DFT results

Q: What does DFT (r2SCAN) give for L12 Ir₃Hf?
A: The average net Bader charge per Hf atom is 1.90 e and the average net Bader charge per Ir atom is -0.63 e.

Task: estimate the DFT (r2SCAN) result for orthorhombic Au₂Cs₃ in Pnma.
Answer: average net Bader charge per Cs atom 0.67 e and average net Bader charge per Au atom -1.00 e

Q: What does DFT (r2SCAN) give for orthorhombic Fe₅Mn₅Si₆ in Amm2?
A: The average net Bader charge per Mn atom is 0.49 e, the average net Bader charge per Fe atom is -0.04 e and the average net Bader charge per Si atom is -0.37 e.

Task: estimate the r2SCAN+rVV10 result for AgAuBr4 in C2/c.
Answer: average net Bader charge per Ag atom 0.53 e, average net Bader charge per Au atom 0.54 e and average net Bader charge per Br atom -0.27 e

Q: What does r2SCAN+rVV10 give for K3PaGe2Te6 in C2/m?
A: The average net Bader charge per K atom is 0.78 e, the average net Bader charge per Pa atom is 1.90 e, the average net Bader charge per Ge atom is 0.55 e and the average net Bader charge per Te atom is -0.89 e.

Task: estimate the r2SCAN+rVV10 result for TlAg2RhCl8 in P2/m.
Answer: average net Bader charge per Tl atom 1.32 e, average net Bader charge per Ag atom 0.68 e, average net Bader charge per Rh atom 1.02 e and average net Bader charge per Cl atom -0.46 e

Task: estimate the r2SCAN+rVV10 result for monoclinic C₇H₅BiMoO₂ in C2/c.
Answer: average net Bader charge per Mo atom 1.10 e, average net Bader charge per H atom 0.10 e, average net Bader charge per C atom 0.11 e, average net Bader charge per Bi atom 0.09 e and average net Bader charge per O atom -1.22 e

Q: What does r2SCAN+rVV10 give for Na2SiO2(OH)2·4H2O in P-1?
A: The average net Bader charge per Na atom is 0.89 e, the average net Bader charge per H atom is 0.63 e, the average net Bader charge per Si atom is 3.30 e and the average net Bader charge per O atom is -1.43 e.

Task: estimate the r2SCAN+rVV10 result for hexagonal KFrTe₂ in P6̄2m.
Answer: average net Bader charge per Fr atom 0.74 e, average net Bader charge per K atom 0.82 e and average net Bader charge per Te atom -0.78 e

Task: estimate the r2SCAN+U result for monoclinic YMn₂AlO₈B₂ in Pc.
Answer: average net Bader charge per Y atom 2.22 e, average net Bader charge per Mn atom 1.57 e, average net Bader charge per Al atom 2.58 e, average net Bader charge per B atom 2.41 e and average net Bader charge per O atom -1.60 e

Task: estimate the DFT (r2SCAN) result for monoclinic CoSc₂GeSi in C2/m.
Answer: average net Bader charge per Sc atom 1.53 e, average net Bader charge per Co atom -0.80 e, average net Bader charge per Ge atom -1.58 e and average net Bader charge per Si atom -0.67 e

Task: estimate the r2SCAN+rVV10 result for trigonal Pt₂TeS₆ in P3̄1m.
Answer: average net Bader charge per Pt atom 0.52 e, average net Bader charge per Te atom 1.28 e and average net Bader charge per S atom -0.39 e

Task: estimate the DFT (r2SCAN) result for orthorhombic GeRuSe in Pmn2₁.
Answer: average net Bader charge per Ge atom 0.35 e, average net Bader charge per Ru atom 0.00 e and average net Bader charge per Se atom -0.35 e

Q: What does r2SCAN+U give for Ba2Cu3O4F2 in I4/mmm?
A: The average net Bader charge per Ba atom is 1.63 e, the average net Bader charge per Cu atom is 1.13 e, the average net Bader charge per O atom is -1.23 e and the average net Bader charge per F atom is -0.87 e.

Task: estimate the r2SCAN+rVV10 result for tetragonal Ba₄P₂O in I4mm.
Answer: average net Bader charge per Ba atom 1.34 e, average net Bader charge per P atom -1.94 e and average net Bader charge per O atom -1.47 e

Task: estimate the r2SCAN+rVV10 result for triclinic C₇H₁₇Cl₂F₃N₂O₄Pt in P1̄.
Answer: average net Bader charge per F atom -0.68 e

Task: estimate the DFT (r2SCAN) result for orthorhombic Sn₃NiLa in Cmmm.
Answer: average net Bader charge per La atom 1.44 e, average net Bader charge per Ni atom -0.59 e and average net Bader charge per Sn atom -0.28 e

Q: What does r2SCAN+rVV10 give for tetragonal EuFr₂Cl₄ in I4/mmm?
A: The average net Bader charge per Fr atom is 0.88 e, the average net Bader charge per Eu atom is 1.56 e and the average net Bader charge per Cl atom is -0.83 e.

Q: What does DFT (r2SCAN) give for tetragonal ordered In₀.₅Al₀.₅F₂ in P4/mmm?
A: The average net Bader charge per In atom is 0.94 e, the average net Bader charge per Al atom is 2.65 e and the average net Bader charge per F atom is -0.90 e.

Task: estimate the DFT (r2SCAN) result for monoclinic RuBa₃O₆ in C2/m.
Answer: average net Bader charge per Ba atom 1.57 e, average net Bader charge per Ru atom 2.27 e and average net Bader charge per O atom -1.16 e

Task: estimate the r2SCAN+rVV10 result for orthorhombic SbAsTe₃ in Pnma.
Answer: average net Bader charge per Sb atom 0.61 e, average net Bader charge per As atom 0.19 e and average net Bader charge per Te atom -0.27 e

Q: What does r2SCAN+rVV10 give for orthorhombic ZnCsSbTe₃ in Cmcm?
A: The average net Bader charge per Cs atom is 0.77 e, the average net Bader charge per Zn atom is 0.54 e, the average net Bader charge per Sb atom is 0.71 e and the average net Bader charge per Te atom is -0.67 e.

Q: What does DFT (r2SCAN) give for trigonal GaCrTaC in P3̄m1?
A: The average net Bader charge per Ta atom is 1.29 e, the average net Bader charge per Cr atom is 1.08 e, the average net Bader charge per Ga atom is -0.56 e and the average net Bader charge per C atom is -1.81 e.

Q: What does DFT (r2SCAN) give for cubic AuV₇ in Pm3̄?
A: The average net Bader charge per V atom is 0.30 e and the average net Bader charge per Au atom is -2.07 e.